| Formula | Space group | Case | Method | Remark | Result |
|---|---|---|---|---|---|
| [Ir(NO$_3$)(H$_2$O)$_5$]²⁺(aq) | - | octahedral, singlet, ligand bound by 1 O; ligand, in any protonation state: nitrate | ωB97M-V/SMD//B3LYP-D4 with 12 explicit outer waters | - | combined IAO charge of all outer-sphere H2O molecules 0.75 e |
| gaseous RuHI2 | - | - | ωB97M-V//PBE0-D3(BJ) | - | ΔE(BS doublet − quartet) 53.9 kJ mol⁻¹ |
| amorphous HfO$_2$ surface bearing 6.7 OH groups per nm² | - | reaction [CH3O3S]* + HfCp(NMe2)3 → NMe2* + [CH3O3S]Hf(C5H5)(NMe2)2* (HfCp(NMe2)3 = (cyclopentadienyl)tris(dimethylamido)hafnium) at a full inhibitor layer of methanesulfonic acid (bound by MeSO3H + OH* → CH3SO3* + H2O; 4.2 per nm²), less one molecule per cell,, slab cell with a surface area of 1.19 nm² | optB88-vdW//r²SCAN+rVV10 | not checked against measurements; one patch of a glass that a learned potential made; the reference layer relaxed to a lower form | energy of the adsorbed products relative to the separated reactants -0.71 eV |
| titanium-doped Hf$_{0.5}$Zr$_{0.5}$O$_2$ in the polar Pca2_1 phase, Ti on 9.38% of cation sites | - | fully relaxed, single Zr$_{15}$Hf$_{14}$Ti$_3$O$_{64}$ SQS | r2SCAN | - | mean strain-clamped static permittivity, electronic plus ionic 27.3; ε$_{11}$^S (static, a = long axis) 22.2; static relative permittivity ε$_r$ along the b axis at constant strain 29.6; polar-axis (c) static dielectric constant, strain-clamped 30.0 |
| C-doped Ge (Fd-3m, 2.0×10²⁰ cm⁻³, 0.463 at.% substitutional C) | - | periodic charge-neutral doping, pristine r2SCAN lattice constants, SOC not included, using the L-valley conduction band edge | TASK on r²SCAN geometries | not checked against measurements | free-carrier-to-dopant ratio n$_{free}$/N$_{dop}$ (carriers in host bands) 0.00 |
| titanium disilicide (TiSi$_2$) | Fddd | Mg diffusing by the vacancy mechanism, substitutional on the Si site, paired with V_Si, lattice parameters a < b < c | PBEsol on r²SCAN geometries | the same calculation in r2SCAN missed its lab check | activation energy of diffusion at a fixed vacancy concentration 0.66 eV |
| Rh(111) with adsorbed AlH(N(CH$_3$)$_3$) | - | - | r²SCAN+rVV10//rev-vdW-DF2 | the same calculation in rev-vdW-DF2 missed its lab check; the slab's lower magnetic state isn't used | formation energy taking Al(s), CH$_4$(g), NH$_3$(g) and H$_2$(g) as the reference states -0.57 eV |
| wurtzite GaN with 8.33% Li and 8.33% Nb on the cation sublattice | - | fully relaxed, single Ga$_{40}$Li$_4$Nb$_4$N$_{48}$ SQS | PBEsol | not checked against measurements | thickness coupling coefficient kt² 1.6 % |
| clean Si(111)-2×2 with adatoms | - | band of the Si-Si stretch of SiH3 bonded to Si (mixed with the motion of the slab's own bonds; 2 modes per cell) at the reacting site after the step Si2H6(g) → SiH3* + SiH3* (at an adatom and the nearest rest atom (bare Si and bare Si)), A$_{cell}$ = 1.5 nm² | PBEsol | the product may have lower forms; less sure, as it couples to atoms that were held | intensity-weighted ⟨ν̃_harm⟩ 467 cm-1 |
| gas-phase dissociative ionization e⁻ + BMeF2 → BMeF⁺ + F + 2 e⁻ | - | - | PBE0-D3(BJ)//ωB97X-D3(BJ) | not checked against measurements | thermodynamic threshold energy at 0 K 14.20 eV |
| amorphous SiO$_2$ surface bearing 4.1 OH groups per nm² | - | reaction [C4H9O3P]H* + RuCp2 → [C4H9O3P]Ru(C5H5)* + CpH (RuCp2 = bis(cyclopentadienyl)ruthenium) at a full inhibitor layer of butylphosphonic acid (bound by BuPO3H2 + OH* → PC4H10O3* + H2O; 3.4 per nm²), slab cell with a surface area of 1.45 nm² | optB88-vdW//r²SCAN+rVV10 | not checked against measurements; one patch of a glass that a learned potential made; the slab has a lower form | saddle-point energy relative to the isolated reactants 1.55 eV; activation barrier from the adsorbed state 2.58 eV; energy of the adsorbed products relative to the separated reactants 0.30 eV; ΔE, separated reactants → separated products 1.42 eV |
| the reaction CF3C(O)2CHC(CF3)O* → CHC(CF3)O* + CF3C(O)O* on Cu(111) | - | - | harmonic transition-state theory on rev-vdW-DF2 | this method missed its lab check on barriers | lg(k$_{fwd}$/s⁻¹) at 200 °C 6.6; lg(k$_{fwd}$/s⁻¹) at 300 °C 7.8; lg(k$_{fwd}$/s⁻¹) at 400 °C 8.6; 300 °C reverse rate constant per site at unit coverages, log10(k/s⁻¹) 2.4 |
| Ta + Bi system (two neutral atoms in free space) | - | lowest state identified, spin-unrestricted SCF | scalar-relativistic r²SCAN | - | ⟨S²⟩ value at R = 0.45 Å 2.01; ⟨S²⟩ value at R = 0.5 Å 0.00; ⟨S²⟩ value at R = 0.6 Å 0.00; ⟨S²⟩ value at R = 0.7 Å 0.00; ⟨S²⟩ value at R = 0.8 Å 0.00; ⟨S²⟩ value at R = 0.9 Å 0.00 |
| Si-terminated IrSi(011) slab with Sn substituted at one Si site 1.5 Å below the surface | - | b < a < c setting | RPBE on rescaled rev-vdW-DF2 geometries | the same calculation in rev-vdW-DF2 missed its lab check on pure metals; metastable, as the impurity lies lower away from the site; reference state: a whole plane shifted sideways, so it may depend on the slab's size | impurity segregation energy, E(this site) − E(same site type 4.5 Å deep) 0.17 eV |
| Cu on Si sites at the (211) twin boundary in C11b MoSi$_2$ | - | solute swapped for a Si atom 2.0 Å from the plane of the boundary, one per 0.85 nm² of boundary area | r2SCAN | not checked against measurements | energy change on moving the solute from a substitutional site in bulk MoSi$_2$ to the segregation site -0.63 eV |
| the reaction CH2C* → CH2* + C* on Si-terminated CoSi2(111) | - | - | harmonic transition-state theory on optB88-vdW//rev-vdW-DF2 | the same calculation in rev-vdW-DF2 missed its lab check on barriers; the surface itself rearranges | lg(k$_{fwd}$/s⁻¹) at 200 °C -3.3; lg(k$_{fwd}$/s⁻¹) at 300 °C -0.6; lg(k$_{fwd}$/s⁻¹) at 400 °C 1.3; 300 °C reverse rate constant per site at unit coverages, log10(k/s⁻¹) 7.3 |
| reaction Mo(NH2)(Cp)* → Mo(Cp)* + NH2* on Mo/N-terminated β-Mo2N(001) | - | - | rev-vdW-DF2 | - | transition-state Mo–N bond length for the bond being broken 2.76 angstrom; rigid-slab imaginary frequency at the first-order saddle point, given as a positive number 176 cm-1; Bader charge on the adsorbate in the transition state (net) -0.44 e; ΔZPE‡ (forward) -0.03 eV |
| amorphous indium gallium zinc oxide with an atomic ratio of In:Ga:Zn = 1:3:6 | - | O atom (neighbours Zn at 1.97 Å (which has 4 O), Zn at 2.00 Å (4 O), In at 2.03 Å (5 O); 2.81 Å from the defect) at an O vacancy (charge 0; the missing O was bonded to 1 In, 2 Ga and 1 Zn; nearest metals Ga at 1.6 Å, Ga at 1.7 Å, Zn at 1.8 Å, In at 2.8 Å and Ga at 3.2 Å) | LAK on r²SCAN geometries | such values missed their lab check; a learned potential made the glass | ¹⁷O C_Q 5.19 MHz; EFG asymmetry parameter η 0.26 |
| gallium(III) antimonide (GaSb) | F$\bar{4}$3m | interstitial Li atom at an intrinsic stacking fault (ISF) on (111), q = +1 | HSE06 on r²SCAN geometries | not checked against measurements | minimum segregation energy over sites in the planar fault, for the side of the polar fault on which the defect has the lower energy, negative if bound to the fault 0.003 eV; dopant segregation energy at the most favorable site near the fault, taken from the side of the polar fault with the lower dopant energy, negative values meaning segregation is favored -0.006 eV |
| amorphous form of InGaZnO$_4$ | - | O atom (bonded to 1 In, 1 Ga and 1 Zn; to 1 In, 1 Ga and 2 Zn without the defect; 3.29 Å from the defect) at interstitial H (charge +1; as a hydroxyl; nearest metals Ga at 2.4 Å, Zn at 2.4 Å, Zn at 2.5 Å, Zn at 2.8 Å and Ga at 2.9 Å) | LAK on r²SCAN geometries | such values missed their lab check; a learned potential made the glass | ¹⁷O C_Q 5.01 MHz |
| gaseous Zr(NEtMe) | - | name: (ethylmethylamido)zirconium | ωB97M-V//ωB97X-D3(BJ) | a ground state's spin is unsure | 2S+1 (ground state) 2 |
| C3≡Si• dangling bond near the Al$_2$O$_3$/4H-SiC(0001) interface | - | 0.8 Å into the 4H-SiC from interface 1, the Si face, (0001), of 4H-SiC against Al2O3, total charge +1, reaction: Si-H + H on an anion → bare Si + H2 | HISS | one path at one site in one model; the same calculation in HSE06 missed its lab check | energy of the initial state relative to the neutral dangling bond alone, H2 in the gas and a hole at the valence edge of 4H-SiC -3.81 eV; energy of the transition state relative to the neutral dangling bond alone, H2 in the gas and a hole at the valence edge of 4H-SiC -2.01 eV; energy of the final state relative to the neutral dangling bond alone, H2 in the gas and a hole at the valence edge of 4H-SiC -2.10 eV |
| gas-phase reaction Rh(hfac)(CO)2 → Rh(CO)2 + hfac | - | hfac: hexafluoroacetylacetonato | a collision-limit estimate on ωB97M-V//PBE0-D3(BJ) | not checked against measurements | log10 k$_∞$ (s⁻¹), upper bound, 200 °C -25.3; log10 k$_∞$ (s⁻¹), upper bound, 300 °C -17.0; log10 k$_∞$ (s⁻¹), upper bound, 400 °C -11.2 |
| B_Si substitutional defect at the Σ5 (310)[001] symmetric tilt GB in NiSi$_2$ (fluorite) | - | solute swapped for a Si atom 2.1 Å from the plane of the boundary, one per 0.92 nm² of boundary area | r2SCAN | not checked against measurements | energy change on moving the solute from a substitutional site in bulk NiSi$_2$ to the segregation site -0.56 eV |